First-principles data

crystal, symmetry, case, functional, remark, result
SrRu2GeAs, #107, -, DFT-PBEsol, -, lowest optical phonon at the zone centre (negative if imaginary) 121.0 cm⁻¹; resistivity from phonons at 300 K (in the basal plane) 26.80 μΩ cm; resistivity from phonons at 300 K (along c) 15.33 μΩ cm; electron-phonon coupling constant λ 0.264; electrons' mean free path at 300 K 8.379 nm
Al4NP2Bi, #115, -, BEEF-vdW, without LO-TO splitting, highest zone-center phonon 475 cm-1
HfZrS4, #164, ε_biax = +2.25% in the (0001) plane, HSE06+D3(BJ), -, calculated band gap 1.79 eV
LaAg2Al2, #139, -, DFT (LDA), -, lowest optical phonon at the zone centre (negative if imaginary) 54.38 cm⁻¹
CsKSe, P4/nmm, on the lattice of CsKS, hybrid DFT (HSE06), -, mean distance to the nearest neighbour 3.270 Å; mean distance from the Se site to its 9 nearest neighbours 3.484 Å
YIr2Al3, P6/mmm, -, DFT (r2SCAN), -, formation energy -0.91 eV/atom
Pt5Cu4, #139, -, DFT (r2SCAN), -, lowest optical phonon at the zone centre (negative if imaginary) 79.05 cm⁻¹
Cr2O, #164, fixed V2O cell, MS2, -, magnetic moment 0.93 μB/atom